DFT results

formula  space group  functional  density of states N(E) averaged over approximately EF ± 0.4 eV [states/eV per atom]
Cu11Al  #189  PBEsol  0.311